First-principles data

formula; symmetry; method; result
monoclinic Na2HoSbS4; P2/m, #10; r2SCAN; "electron DOS mass mde 0.71 m₀; conduction band effective density of states Nc at room temperature 1.5e+19 cm⁻³; energy difference between the first and second conduction bands 0.55 eV; effective hole mass 0.59 m₀; density-of-states mass md* for holes 0.89 m₀; Nv at room temperature 2.1e+19 cm⁻³"
Cu2PdF8; P21/c; r2SCAN; "electron DOS mass mde 15 m₀; conduction band effective density of states Nc at room temperature 1.5e+21 cm⁻³; E(next same-spin CB) − E(lowest CB) 0.00 eV; effective hole mass 49 m₀; density-of-states mass md* for holes 27 m₀; Nv at room temperature 3.5e+21 cm⁻³"
tetragonal Ba4SrCl10; I4/m, #87; r²SCAN+rVV10; "electron DOS mass mde 1.2 m₀; conduction band effective density of states Nc at room temperature 3.4e+19 cm⁻³; energy difference between the first and second conduction bands 0.23 eV; effective hole mass 1.4 m₀; density-of-states mass md* for holes 4.7 m₀; Nv at room temperature 2.5e+20 cm⁻³"
trigonal BaCaPuO6; P-31c, #163; r2SCAN; "electron DOS mass mde 36 m₀; conduction band effective density of states Nc at room temperature 5.5e+21 cm⁻³; energy difference between the first and second conduction bands 0.00 eV; effective hole mass 7.9 m₀; density-of-states mass md* for holes 10 m₀; Nv at room temperature 8e+20 cm⁻³"